Q: What does DFT-r2SCAN give for the (0001) surface of BaCaSc6Au8Ge8 [P3]?
A: The surface energy σ is 0.76 J/m².

Q: What does DFT-r2SCAN give for a (0 1 0) slab of PrNi [Cmcm] (no spin)?
A: The surface energy σ is 0.70 J/m².

Q: What does r2SCAN+rVV10 give for a (11$\bar{2}$0) slab of Sr$_3$MgCdSb$_2$Te$_2$ [P3m1]?
A: The surface energy σ is 0.71 J/m².

Task: estimate the DFT-r2SCAN result for a (0 1 0) slab of MgGe$_3$O$_7$ [P$\bar{1}$] (another cut).
Answer: surface energy σ 1.00 J/m²

Task: estimate the DFT-r2SCAN result for a (1 1 2) slab of orthorhombic strontium hafnate [Pnma].
Answer: surface energy σ 1.43 J/m²

Q: What does DFT-r2SCAN give for a (0001) slab of Hf$_4$Tl$_3$C$_2$ [P$\bar{6}$m2]?
A: The surface energy σ is 0.70 J/m².

Q: What does r2SCAN+U give for a (11$\bar{2}$6) slab of Al$_3$VO$_6$ [R32]?
A: The surface energy σ is 1.95 J/m².

Task: estimate the r2SCAN+rVV10 result for a (1 1 0) slab of TaNbO$_5$ [P$\bar{1}$].
Answer: surface energy σ 1.13 J/m²